Computed values

[a mean-field microkinetic model on rev-vdW-DF2 (worse than guessing on published processes)] thermal ALD of Ru on Ru(0001) from RuF5, then N2H4, doses: 10 Pa for 2 s then 100 Pa for 10 s, with 5 s purges (remark: this model missed its lab check; no growth of Ru; that may be false, as this functional puts deposition too far uphill; not yet steady; the outcome rests on a by-product's vapour pressure, which is very unsure): net GPC (Ru, 100 °C) = 0.00 atoms/nm²